DFT results

Task: estimate the CCSD(T)//PBE0-D3(BJ) result for the gas-phase reaction SbH2(OiPr) → SbH3 + Me2CO (remark: not checked against measurements).
Answer: reaction enthalpy at 298 K 50.3 kJ/mol

Task: estimate the r²SCAN+rVV10//PBE0-D3(BJ) result for the gas-phase reaction Al(dmap)I2 → Al(CH3)I2 + CH3N(CH3)CH2CHO (dmap: 1-dimethylamino-2-propoxide) (remark: not checked against measurements).
Answer: reaction enthalpy at 298 K 300.4 kJ/mol

Q: What does ωB97M-V//ωB97X-D3(BJ) give for the bimolecular gas-phase addition step SiH4 + WO2Cl2 → WO(SiH3)(OH)Cl2 (remark: not checked against measurements)?
A: The reaction enthalpy at 298 K is 37.7 kJ/mol, the Gibbs energy of reaction at 100 °C and 1 bar is 87.1 kJ/mol, the Gibbs energy of reaction at 200 °C and 1 bar is 100.6 kJ/mol, the Gibbs energy of reaction at 300 °C and 1 bar is 113.8 kJ/mol and the Gibbs energy of reaction at 400 °C and 1 bar is 126.8 kJ/mol.

Task: estimate the CCSD(T)//PBE0-D3(BJ) result for the gas-phase reaction VCl4 + H2O → VCl3(OH) + HCl (remark: not checked against measurements).
Answer: reaction enthalpy at 298 K 7.0 kJ/mol

Task: estimate the RPBE//PBE0-D3(BJ) result for the gas-phase reaction SiF3CH3 → CH3F + SiF2 (remark: not checked against measurements).
Answer: reaction enthalpy at 298 K 353.8 kJ/mol

Q: What does PBE0-D3(BJ) give for the gas-phase reaction Ga(iPr-amd)3 + H2O → Ga(OH)(iPr-amd)2 + HiPr-amd (iPr-amd: N,N'-diisopropylacetamidinato) (remark: not checked against measurements)?
A: The reaction enthalpy at 298 K is -1.4 kJ/mol and the reaction entropy at 298 K and 1 bar is 87 J/(mol K).

Q: What does RPBE//PBE0-D3(BJ) give for the gas-phase reaction AlHI2 → AlHI + I (remark: not checked against measurements)?
A: The reaction enthalpy at 298 K is 298.6 kJ/mol.

Task: estimate the ωB97M(2)//PBE0-D3(BJ) result for the gas-phase reaction SiH2(NHtBu)2 → Si(NHtBu)2 + H2.
Answer: reaction enthalpy at 298 K 126.5 kJ/mol

Task: estimate the ωB97M-V//PBE0-D3(BJ) result for the gas-phase reaction Si(CH3)3(OC(CH3)(CHC(CH3)(O))) → Hacac + Si(CH2)(CH3)2 (Hacac: acetylacetone (enol)) (remark: not checked against measurements).
Answer: reaction enthalpy at 298 K 271.2 kJ/mol

Task: estimate the r²SCAN-D4//ωB97X-D3(BJ) result for the exchange reaction AlCl3(g) + SiH(CH3)3(g) → AlHCl2(g) + SiCl(CH3)3(g) (remark: not checked against measurements).
Answer: reaction enthalpy at 298 K 33.0 kJ/mol

Task: estimate the r²SCAN-D4//PBE0-D3(BJ) result for the gas-phase reaction La(NEt2)3 → La(NHEt)(NEt2)2 + C2H4 (remark: not checked against measurements).
Answer: reaction enthalpy at 298 K 86.4 kJ/mol

Task: estimate the r²SCAN-D4//ωB97X-D3(BJ) result for the gas-phase addition Mo((CH3)3CN)2(N(CH3)2)2 + H2O → Mo((CH3)3CNH)((CH3)3CN)(N(CH3)2)2(OH) (remark: not checked against measurements).
Answer: reaction enthalpy at 298 K -24.3 kJ/mol